DFT results

1. OH-terminated amorphous HfO2 (6.7 OH nm⁻²), reaction [C4H9S]* + ZrCl4 → Cl* + [C4H9S]ZrCl3 at a full inhibitor layer of butanethiol (bound by BuSH + OH* → C4H9S* + H2O; 3.3 per nm²), less one molecule per cell,, 1.19 nm² cell, gas at 10 Pa: transition-state theory on r2SCAN+rVV10 (remark: not checked against measurements; from a constrained structure, not a true saddle; one patch of a glass that a learned potential made; the separated products may be too high; with estimated vibrations) base-10 logarithm of the per-site net rate in s⁻¹ at 150 °C, assuming no competing reactions -4.4, base-10 logarithm of the per-site net rate in s⁻¹ at 250 °C, assuming no competing reactions 0.6, base-10 logarithm of the per-site net rate in s⁻¹ at 350 °C, assuming no competing reactions 2.7